Computed values

Crystal & Space group & System & Theory & Remark & Result \\
\hline
Hf3NbO8 & P-4m2 & -2.25% biaxial strain in the (001) plane, other dimensions held & MS2 & - & E(ε) − E(0) 24.86 meV atom⁻¹; average in-plane stress (tensile positive) -16.25 GPa \\
Cr$_2$Ir$_3$ & I4/mmm, #139 & - & DFT (PBEsol) & - & calculated band gap 0.00 eV \\
C$_{14}$H$_{24}$Pb$_2$ & C2/m, #12 & - & DFT-LDA & doubtful & conduction-band effective mass 2.84 m_0 \\
As$_2$AuCdLa & P3m1, #156 & - & HSE06 hybrid DFT & - & C$_{44}$ 3.49 GPa; VRH Poisson's ratio 0.335 \\